Simulation summary

With r2SCAN+rVV10//rev-vdW-DF2, we obtain for Al(CH3)Cl2* → Al(CH3)Cl* + Cl* on the Al-terminated NiAl(100) surface (remark: the same calculation in rev-vdW-DF2 missed its lab check) a forward activation barrier from the adsorbed reactant of 0.31 eV and a transition-state energy relative to the gas-phase reactant of -2.44 eV.

With r2SCAN+rVV10//rev-vdW-DF2, we obtain for the reaction Ir(hfac)(CO)2* → Ir(CF3C(O)CC(CF3)O)(CO)2* + H* on Ir(211) precovered with 5.5 H per nm² (1.82 nm² cell, hfac: hexafluoroacetylacetonate) (remark: the same calculation in rev-vdW-DF2 missed its lab check on clean surfaces' barriers) a forward activation barrier from the adsorbed reactant of 1.36 eV, a transition-state energy relative to the gas-phase reactant of -2.36 eV and a TS energy shift, covered minus clean surface, gas-referenced of 1.09 eV.